Simulation summary

## F1 O1 Rh1 [Pnma, no. 62]
DFT (r2SCAN) results
atomic volume: 12.1 Å^3/atom